Simulation summary

compound & symmetry & case & theory & result \\
\hline
MnFe2Al & I4/mmm & - & PET-OMat-S (machine-learned potential) & ΔEf -0.2 eV per atom \\
Hf4Ni3P8 & P-4m2 & - & DFT-PBE & calculated band gap 0.0 eV \\
Ta3W3N4 & P4mm & -1% uniaxial strain along [110] & DFT (r2SCAN) & lattice parameter a 3.017 Å; lattice parameter c 12.77 Å; volumetric mass density 16.43 g/cm3; ⟨dNN⟩ 2.172 Å; shortest N nearest-neighbour distance 2.150 Å; longest N bond length in the first coordination shell 2.301 Å \\
WTeMoO9 & P-3m1 & P-3m1 order with 100% unlike pairs & hybrid DFT (HSE06) & calculated band gap 2.5 eV \\
ScLuO3 & P3m1 & - & MS2 & calculated lowest direct band-gap energy E_dir 4.290 eV \\
SnGe7 & P3m1 & - & DFT-PBEsol & volume per atom 24 Å3/atom \\
BaPbSn2S4 & C2/m & - & GW (G0W0@PBE) & calculated band gap 1.2 eV \\
Sn2Si4C5Ge & P3m1 & +1.5% biaxial strain in the (0001) plane & PET-OMat-S (machine-learned potential) & strain energy Es 5.518 meV/atom; average in-plane stress (tensile positive) 4.151 GPa \\